Simulation summary

| Crystal | Symmetry | Theory | Formation energy [eV atom⁻¹] | experimental value |
|---|---|---|---|---|
| TaBe2B2 | I4/mmm, tetragonal | DFT-r2SCAN | -0.42 | - |
| CaPr2S4 | I-42d, tetragonal | DFT-r2SCAN | -2.40 | - |
| TiCl3 (titanium trichloride) | P-1, triclinic | r²SCAN+U | -1.78 | TiCl3 (phase not stated): formation enthalpy = -172.3 kcal/mol (298 K, reduction equilibria) |
| BaCeN2 | P63/mmc, hexagonal | DFT-PBE | -1.04 | - |